Simulation summary

Crystal & Symmetry & Method & Remark & ΔE_mix vs. Amm2 K₂PdH₃Cl and Amm2 K₂PdH₃Br [meV/atom] \\
\hline
K4Pd2H6BrCl & Imm2 & TM & doubtful: it includes the strain energy of another functional's geometry & 0.607 \\